DFT results

With r2SCAN+U+rVV10, we obtain for CrF3·3H2O [R3m] a volume per atom of 8.7 Å^3/atom.